With HSE06+D3, we obtain for a sheet of LaPtI in P-3m1 (1 layer) an ionization energy of 5.4 eV.
With PBEsol+DMFT, we obtain for a slab cut parallel to the (110) plane of Mn2CoZn (about 8 Å thick, with Ge for the outermost Zn) a largest local d moment surviving at long times in the paramagnet of 3.322 μ_B and an instantaneous d-shell moment (maximum over sites) of 3.531 μ_B.
With hybrid DFT (HSE06), we obtain for neutral hydrogen at an interstitial site in Al4N3P in Cmc21 (48-atom cell, from the pure elements) a formation energy of 1.7 eV.
With N12, we obtain for neutral rhodium on the gold site in Rh5AuIn4 in P4/mmm (40-atom cell, from the pure elements) (remark: doubtful: it includes the strain energy of another functional's geometry) a formation energy of 0.8 eV.
With DFT (r2SCAN), we obtain for nickel at the zinc position in Zn2Al7 in P-31m (1 in 6) (remark: doubtful) a density of states within about 0.4 eV of the Fermi energy of 0.336 states/eV per atom.
Calculations on a neutral Au-on-Pd antisite (next to 4 Au, 6 Pd and 2 Sb) in Pd5Au2Sb in C2/m (32-atom cell, from the pure elements) with MACE-MPA-0 (machine-learned potential) yield a formation energy of 0.3 eV.
Calculations on Co8NiAg in P3m1 with HSEsol yield a density of states within about 0.4 eV of the Fermi energy of 0.238 states/eV per atom, a spin polarisation in the vicinity of the Fermi level of -9.37 % and a maximum site-projected spin moment of 2.195 μ_B.
Calculations on ordered CoSi0.5Ge0.5 in Cm with PET-OMat-S (machine-learned potential) yield a formation energy from the elements of -0.3 eV/atom.
Calculations on Sc2Al3SiGe in Cm with r2SCAN+SOC (remark: doubtful: it includes the strain energy of another functional's geometry) yield an enthalpy of mixing ΔH_mix from the C2/m end members Sc2Al3Ge2 and Sc2Al3Si2 of 2.943 meV per atom.
With r2SCAN+SOC, we obtain for cadmium at the aluminum position in 211 MAX phase Nb2AlC (25% Cd) a density of states within about 0.4 eV of the Fermi energy of 0.397 states/eV per atom.
Calculations on InAl2Sb3 in Cc with hybrid DFT (HSE06) yield an a-axis lattice constant of 7.697 angstrom, a b-axis lattice constant of 13.34 angstrom, a length of lattice vector c of 7.696 angstrom, a crystallographic density Dx of 4.757 g cm⁻³, a mean distance to the closest neighbouring atom of 2.692 angstrom and an angle between the a and c axes of the conventional cell of 109.4 °.
With DFT (LDA), we obtain for Ac4O4Br3Cl in I4mm a hole effective mass (harmonic mean over directions) of 0.734 m₀.
With DFT (r2SCAN), we obtain for Mg2Hg2PbGe3As8 in C2 an average distance from Pb to its 4 nearest neighbors of 2.688 angstrom and an average distance from Ge to its 4 nearest neighbors of 2.456 angstrom.
With BLYP, we obtain for phosphorus at the oxygen position (5-fold site) in Ba2LaNbO6 in C2/m (1 in 24) a calculated widest band gap in the vicinity of the Fermi level of 1.445 eV and a calculated HOMO-LUMO energy gap ΔEHL of 0.328 eV.
Calculations on the MoCoNi2 (001) surface in Cmcm (6.2 Å film) with hybrid DFT (HSE06) (remark: doubtful: it includes the strain energy of another functional's geometry) yield a surface energy σ of 2.5 J m⁻².
With DFT (r2SCAN), we obtain for the Ta5Mo4Ni (101) surface in P4/mmm (9.4 Å film) a work function φ of 3.6 eV.
Calculations on C substituting for N (next to 1 In, 3 Sc and 2 Y) in Y2Sc3In3N8 in Cmm2 (1 in 16) with hybrid DFT (HSE06) (remark: doubtful) yield a calculated widest band gap in the vicinity of the Fermi level of 1.155 eV.
With DFT (PBEsol), we obtain for the La4YGa5 (110) surface in P4/mmm (10.3 Å film) a work function φ of 2.9 eV.
With DFT (LDA), we obtain for Se substituting for Te in Cu2NiZnTe4 in I-42m (1 in 16) a density of states within about 0.4 eV of the Fermi energy of 0.710 states/eV per atom.
Calculations on Sn2MgO3 in Pmn21 with DD-RSH-CAM yield an onset of the high-absorption region (α ≥ 10/μm) of 2.708 eV, a reflectivity R(λ = 589 nm) of 17.91 %, a refractive index at 589 nm of 2.467, an optical constant k at λ = 589 nm of 0.000, a refractive index at 193 nm of 1.638 and an optical constant k at λ = 193 nm of 0.946.
Calculations on a neutral nickel vacancy defect (11-fold site) in LaPdNi4 in Cmmm (36-atom cell, from the pure elements) with DFT (PBEsol) yield a formation energy of 0.9 eV.
Calculations on the (11-20) surface of IrCo in P-6m2 (4.0 Å film) with HISS (remark: doubtful: it includes the strain energy of another functional's geometry) yield a surface energy σ of 1.9 J m⁻².
With WC, we obtain for a slab cut parallel to the (001) plane of ordered Cd0.5Hg0.5Te (about 12 Å thick (on the ordered crystal's own axes), with S for the outermost Te) a calculated VBM–CBM gap of 0.7 eV.
Calculations on the Ge3SiC (010) surface in Cm (7.3 Å film) with optB88-vdW yield a calculated VBM–CBM gap of 0.4 eV.